Crystal & Symmetry & Case & Theory & Result \\
\hline
TiMoSi4(001) slab & #12 & 21.2 Å film & PET-MAD-S 1.6 (machine-learned potential) & surface energy 1.52 J/m2 \\
Ge3Te4 & #166 & - & r2SCAN+rVV10+SOC & density of states within about 0.4 eV of the Fermi level 0.477 states/eV per atom \\